Calculated properties

ordered SrTe$_{0.75}$Se$_{0.25}$ (Pm-3m) was studied in HSE06, where its theoretical bandgap energy equals 2.64 eV.
WP (P-6m2) was studied in LDA, where its formation energy per atom equals -0.51 eV per atom.
Within optB86b-vdW, an atomically thin sheet of SnPtS$_{2}$Te$_{2}$ (remark: doubtful) is found to have an ionization potential (IP) of 4.49 eV.
ordered Hf$_{0.75}$Ti$_{0.25}$N (R-3m) (ε$_{biax}$ = +2.4% in the (10-10) plane) was studied in PW91, where its density of states within about 0.2 eV of the Fermi energy equals 0.347 states/eV per atom.